Computed values

r2SCAN predicts that ScCo2Ga (P4/mmm) has an interband part of Im ε(ω) at a photon energy of 3 eV of 16 and an interband part of Im ε(ω) at a photon energy of 5 eV of 9.8.

r2SCAN gives hexagonal Y$_2$Fe$_3$Al (P6$_3$/mmc) an interband part of Im ε(ω) at a photon energy of 0.5 eV of 42, an interband part of Im ε(ω) at a photon energy of 0.75 eV of 45, an interband part of Im ε(ω) at a photon energy of 1 eV of 39, an interband part of Im ε(ω) at a photon energy of 1.25 eV of 36, an interband part of Im ε(ω) at a photon energy of 1.5 eV of 32 and an interband part of Im ε(ω) at a photon energy of 2 eV of 21.

r2SCAN predicts that tetragonal Co$_5$Ni$_3$ (I$\bar{4}$m2) has an interband part of Im ε(ω) at a photon energy of 0.5 eV of 74, an interband part of Im ε(ω) at a photon energy of 0.75 eV of 48, an interband part of Im ε(ω) at a photon energy of 1 eV of 37, an interband part of Im ε(ω) at a photon energy of 1.25 eV of 28, an interband part of Im ε(ω) at a photon energy of 1.5 eV of 25 and an interband part of Im ε(ω) at a photon energy of 2 eV of 19.

r2SCAN gives tetragonal LaAg$_6$Ga$_2$ (P4/mmm) an interband part of Im ε(ω) at a photon energy of 3 eV of 5.6 and an interband part of Im ε(ω) at a photon energy of 5 eV of 6.2.

r2SCAN predicts that tetragonal YPd$_6$Cu (P4/mmm) has an interband part of Im ε(ω) at a photon energy of 0.5 eV of 85, an interband part of Im ε(ω) at a photon energy of 0.75 eV of 55, an interband part of Im ε(ω) at a photon energy of 1 eV of 31, an interband part of Im ε(ω) at a photon energy of 1.25 eV of 22, an interband part of Im ε(ω) at a photon energy of 1.5 eV of 19 and an interband part of Im ε(ω) at a photon energy of 2 eV of 16.

r2SCAN predicts that tetragonal Y$_5$GeAs$_4$ (I4/m) has an interband part of Im ε(ω) at a photon energy of 0.5 eV of 22, an interband part of Im ε(ω) at a photon energy of 0.75 eV of 15, an interband part of Im ε(ω) at a photon energy of 1 eV of 14, an interband part of Im ε(ω) at a photon energy of 1.25 eV of 13, an interband part of Im ε(ω) at a photon energy of 1.5 eV of 11 and an interband part of Im ε(ω) at a photon energy of 2 eV of 7.8.

r2SCAN gives hexagonal Sr$_2$Rh$_9$B$_6$ (P6/mmm) an interband part of Im ε(ω) at a photon energy of 3 eV of 8.3 and an interband part of Im ε(ω) at a photon energy of 5 eV of 7.5.

r2SCAN gives monoclinic Pd$_4$AgSn (C2/m) an interband part of Im ε(ω) at a photon energy of 0.5 eV of 65, an interband part of Im ε(ω) at a photon energy of 0.75 eV of 34, an interband part of Im ε(ω) at a photon energy of 1 eV of 26, an interband part of Im ε(ω) at a photon energy of 1.25 eV of 20, an interband part of Im ε(ω) at a photon energy of 1.5 eV of 18 and an interband part of Im ε(ω) at a photon energy of 2 eV of 13.

r2SCAN predicts that cubic Rh$_3$Pt (Pm$\bar{3}$m) has an interband part of Im ε(ω) at a photon energy of 0.5 eV of 88, an interband part of Im ε(ω) at a photon energy of 0.75 eV of 64, an interband part of Im ε(ω) at a photon energy of 1 eV of 56, an interband part of Im ε(ω) at a photon energy of 1.25 eV of 48, an interband part of Im ε(ω) at a photon energy of 1.5 eV of 43 and an interband part of Im ε(ω) at a photon energy of 2 eV of 28.

r2SCAN predicts that tetragonal LaIrInGa$_4$ (P4/mmm) has an interband part of Im ε(ω) at a photon energy of 0.5 eV of 37, an interband part of Im ε(ω) at a photon energy of 0.75 eV of 35, an interband part of Im ε(ω) at a photon energy of 1 eV of 31, an interband part of Im ε(ω) at a photon energy of 1.25 eV of 24, an interband part of Im ε(ω) at a photon energy of 1.5 eV of 20 and an interband part of Im ε(ω) at a photon energy of 2 eV of 18.

r2SCAN predicts that tetragonal SrScAu$_2$ (P4/mmm) has an interband part of Im ε(ω) at a photon energy of 0.5 eV of 59, an interband part of Im ε(ω) at a photon energy of 0.75 eV of 46, an interband part of Im ε(ω) at a photon energy of 1 eV of 14, an interband part of Im ε(ω) at a photon energy of 1.25 eV of 8.4, an interband part of Im ε(ω) at a photon energy of 1.5 eV of 9.1 and an interband part of Im ε(ω) at a photon energy of 2 eV of 8.0.

r2SCAN predicts that orthorhombic NiPd$_3$Sb$_2$ (Ibam) has an interband part of Im ε(ω) at a photon energy of 0.5 eV of 47, an interband part of Im ε(ω) at a photon energy of 0.75 eV of 43, an interband part of Im ε(ω) at a photon energy of 1 eV of 37, an interband part of Im ε(ω) at a photon energy of 1.25 eV of 22, an interband part of Im ε(ω) at a photon energy of 1.5 eV of 17 and an interband part of Im ε(ω) at a photon energy of 2 eV of 12.